Within r²SCANh, tetragonal ScBN2 (space group #122) is found to have a formation energy of -1.30 eV per atom.
orthorhombic Bi2AlNaK2 (space group #72) was studied in r²SCAN+rVV10, where its formation energy equals -0.49 eV per atom.
Ba3O2Cl2 (space group Pnma) was studied in r²SCAN+rVV10, where its formation energy equals -2.85 eV per atom.
L21 InPd2Y was studied in PBE, where its bulk modulus equals 103 GPa.
tetragonal Tc2BaAs2 (space group #139) was studied in r2SCAN (remark: the magnetic order is undecided), where its largest atomic moment equals 0.78 μB, its magnetisation equals 0.18 T, its size of the spin polarisation at Fermi level equals 6 % and its lead of parallel spins over the best other order equals 1 meV per magnetic atom.
Within HSE06, LiMnPO4 (space group Pna21) is found to have a magnetic moment of 0.00 μB per atom.
K2PbO3 (space group Cmc21) was studied in an optimally tuned hybrid (PBE-based), where its tuned share of exact exchange at short range equals 21.9 % and its spread of the Wannier function that it's tuned on equals 1.11 Å².
cubic FeBiO3 (space group #198) was studied in PBE+U, where its largest atomic moment equals 3.83 μB, its magnetisation equals 0.00 T and its lead of parallel spins over the best other order equals -158 meV per magnetic atom. As measured, FeBiO3 (R3c) has an ordered moment of 3.8 μB (for Fe, approximate). As measured, FeBiO3 (rhombohedral, R3c) has a saturation magnetisation of 0.00616 T (film, weak ferromagnetism, from M-H loop).